DFT results

When Sc2PdAl (P4/mmm) is calculated with r2SCAN meta-GGA, the average Bader volume of Sc is 11.6 Å^3, the average Bader volume of Pd is 27.1 Å^3 and the average Bader volume of Al is 24.2 Å^3.
We ran r2SCAN meta-GGA on TiOs3Be8 (P3m1) and found that its average Bader volume of Ti is 8.8 Å^3, its average Bader volume of Os is 25.9 Å^3 and its average Bader volume of Be is 2.5 Å^3.
We ran r2SCAN meta-GGA on intermetallic HfPdIn (P$\bar{6}$2m) and found that its average Bader volume of Hf is 15.2 Å^3, its average Bader volume of Pd is 22.1 Å^3 and its average Bader volume of In is 19.9 Å^3.
We ran r2SCAN meta-GGA on Hf$_4$AlAs (hafnium aluminum arsenide) (I422) and found that its average Bader volume of Hf is 18.6 Å^3, its average Bader volume of Al is 18.0 Å^3 and its average Bader volume of As is 23.8 Å^3.
We ran r2SCAN+rVV10 on CuMgInTe$_3$ (copper magnesium indium telluride) (Cm) and found that its average Bader volume of Cu is 17.4 Å^3, its average Bader volume of Mg is 7.7 Å^3, its average Bader volume of In is 24.6 Å^3 and its average Bader volume of Te is 45.5 Å^3.
When intermetallic La$_5$Ni$_2$Ga (I4/mcm) is calculated with r2SCAN meta-GGA, the average Bader volume of La is 26.8 Å^3, the average Bader volume of Ni is 23.7 Å^3 and the average Bader volume of Ga is 33.6 Å^3.
When Li$_4$GaF$_7$ (lithium gallium fluoride) (F$\bar{4}$3m) is calculated with r2SCAN meta-GGA, the average Bader volume of Li is 2.9 Å^3, the average Bader volume of Ga is 6.6 Å^3 and the average Bader volume of F is 16.0 Å^3.
When intermetallic Ga$_5$Al$_7$ (C2/m) is calculated with r2SCAN meta-GGA, the average Bader volume of Ga is 18.8 Å^3 and the average Bader volume of Al is 14.9 Å^3.